DFT results

formula, symmetry, functional, frequency of the lowest Γ-point optical mode (negative values denote imaginary frequencies) [1/cm]
WRhPt₃Ni, No. 63, PET-OMat-S (machine-learned potential), 56.80